Calculated properties

formula & space group & method & remark & result & observed \\
\hline
zinc-blende GaAs & F-43m & HSE06+D3 & - & maximum phonon frequency at Γ with the non-analytical term correction 303 cm⁻¹; zone-centre longitudinal optic mode frequency 303 cm⁻¹ & zone-centre LO phonon 35.5 meV, or 286 cm⁻¹ (300 K, Raman scattering) \\
hexagonal close-packed zinc & - & AM05 & the same as without the splitting, since it has no polar mode & maximum phonon frequency at Γ with the non-analytical term correction 148 cm⁻¹ & - \\
orthorhombic MgFe$_{2}$O$_{4}$ (magnesium ferrite) & Imma & r²SCAN+U, harmonic & with Born charges and ε∞ in PBEsol+U & maximum phonon frequency at Γ with the non-analytical term correction 703 cm⁻¹ & - \\
tetragonal HgCl (mercurous chloride) & I4/mmm & DFT-r2SCAN & - & maximum phonon frequency at Γ with the non-analytical term correction 282 cm⁻¹ & - \\
Ti3GeC2 & P63/mmc & PBE0 & the same as without the splitting, since it is a metal in PBE0 & maximum phonon frequency at Γ with the non-analytical term correction 706 cm⁻¹ & - \\
YbPO4 & I41/amd & DFT-PBEsol & the same as without the splitting, since it is a metal in PBEsol & maximum phonon frequency at Γ with the non-analytical term correction 1030 cm⁻¹ & - \\
Nb2AlC MAX phase & P63/mmc & DFT-PBEsol & the same as without the splitting, since it is a metal in PBEsol & maximum phonon frequency at Γ with the non-analytical term correction 656 cm⁻¹ & - \\
cubic zirconia & - & revPBE+D3 & - & maximum phonon frequency at Γ with the non-analytical term correction 649 cm⁻¹; zone-centre longitudinal optic mode frequency 649 cm⁻¹ & zone-centre LO phonon 680 cm⁻¹ (fluorite) \\
rocksalt lithium chloride & - & DFT-PBEsol & - & maximum phonon frequency at Γ with the non-analytical term correction 400 cm⁻¹; zone-centre longitudinal optic mode frequency 400 cm⁻¹ & zone-centre LO phonon 398 cm⁻¹ (derived from TO frequency and measured dielectric constants, Lyddane-Sachs-Teller relation) \\
chalcostibite copper antimony disulfide & - & PBEsol, harmonic, on the crystal relaxed again in that & - & maximum phonon frequency at Γ with the non-analytical term correction 343 cm⁻¹ & - \\
Ti$_{2}$InC MAX phase & - & revPBE+D3 & the same as without the splitting, since it is a metal in revPBE+D3 & maximum phonon frequency at Γ with the non-analytical term correction 662 cm⁻¹ & - \\
LiTi$_{2}$O$_{4}$ spinel & - & optB86b-vdW & the same as without the splitting, since it is a metal in optB86b-vdW & maximum phonon frequency at Γ with the non-analytical term correction 626 cm⁻¹ & - \\
rhombohedral Sc$_{3}$CrO$_{6}$ & R$\bar{3}$ & DFT-PBE & - & maximum phonon frequency at Γ with the non-analytical term correction 692 cm⁻¹ & - \\
CsCl-type CsBr & Pm-3m & PBE0 & - & maximum phonon frequency at Γ with the non-analytical term correction 104 cm⁻¹; zone-centre longitudinal optic mode frequency 104 cm⁻¹ & zone-centre LO phonon 113 cm⁻¹ (CsCl type) \\
spinel mercury chromium sulfide & - & r²SCAN, harmonic & with Born charges and ε∞ in PBEsol+U & maximum phonon frequency at Γ with the non-analytical term correction 382 cm⁻¹ & - \\
hexagonal V$_{2}$GeC & P6$_{3}$/mmc & PBE0 & the same as without the splitting, since it is a metal in PBE0 & maximum phonon frequency at Γ with the non-analytical term correction 684 cm⁻¹ & - \\